Simulation summary

[DFT (r2SCAN)] (001)-oriented tetragonal Au₃RhZr₂ surface (#99): specific surface energy = 1.66 J/m²
[DFT (r2SCAN)] In3O4 (Fd-3m): V/N = 14.2 Å³/atom
[the RPA on the spins' coupling (on r2SCAN+U's orbitals)] monoclinic CaFeLaMoO₆ (#7): energy of antiparallel relative to parallel spins in the random phase approximation = -127 meV per magnetic atom, superexchange interaction via one bridging anion in the random-phase approximation = -21.2 meV
[DFT (r2SCAN)] tetragonal Ba₃O₆Ti₂ (#139): V/N = 15.7 Å³/atom
[derived from DFT (r2SCAN)] orthorhombic Ca₂HfO₄ (#55): r²SCAN bandgap before the G₀W₀ correction = 4.37 eV
[DFT (r2SCAN)] cubic BaO₃Ta (#221): heat of formation = -3.14 eV per atom
[DFT (r2SCAN)] (112)-oriented tetragonal CaPtSi₃ surface (#107): specific surface energy = 1.08 J/m²
[PBEsol+DMFT at 600 K with a fixed double counting] Heusler alloy GeRu₂Ti, double counting: fixed, bands: pbesol, kelvin: 600: relative DMFT spectral weight of the magnetic ions at the poorer gap edge (taken as 0 for no gap or a gap set by a wide band) = 0.00 %
[DFT (r2SCAN)] monoclinic CoS₈Ti₄ (#12) (remark: the magnetic order is undecided): max. atomic moment = 1.82 μ_B, μ_0M_s = 0.07 T, abs(P(E_F)) = 30 %, ferromagnetic stabilization energy relative to the lowest competing magnetic order = 7 meV per magnetic atom
[r2SCAN+rVV10] orthorhombic BaIn₂S₂Te₂ (#66): heat of formation = -1.10 eV per atom
[HSE06+D3] C7H2N2S2F3 (P-1): heat of formation = -0.23 eV per atom
[r2SCANh] tetragonal ordered Cd₀.₅Zn₀.₅Te (#122): computed band-gap energy = 1.94 eV
[DFT (r2SCAN)] orthorhombic S₂SiY₃ (#71): V/N = 22.6 Å³/atom
[DFT (r2SCAN)] rhombohedral Al₂Fe₃ (#166): V/N = 13.6 Å³/atom
[DFT (r2SCAN)] orthorhombic GaRa₂S₅Sb (#62): r2SCAN electronic dielectric constant = 5.25
[G₀W₀@r2SCAN (with r2SCAN's spin-orbit coupling added)] monoclinic GaAlO3 (C2/m): computed direct bandgap E_g,dir (G0W0 with SOC) = 6.34 eV, computed difference between the direct and fundamental band gaps (G0W0+SOC) = 0.13 eV